{"compound": "H diffusion along the coincidence interface of Mo(110) with Si-terminated 3C-SiC(111)", "system": "lattices matched 6:5 by surface cells, in-plane rotation 19.5°, SiC lattice strained to fit by 2.3% and 0.2%", "method": "r²SCAN", "remark": "this method missed its lab check; an idealized interface", "energy of the substitutional H above the most stable state of H there [eV]": 0.89, "energy of the interstitial H above the most stable state of H there [eV]": 0.00}
{"compound": "H diffusion along the Σ13 (31-40)[0001] symmetric tilt grain boundary in hcp Ru", "method": "GGA-PBEsol", "remark": "the same calculation in r2SCAN missed its lab check", "energy of the substitutional H above the most stable state of H there [eV]": 1.16, "energy of the interstitial H above the most stable state of H there [eV]": 0.00}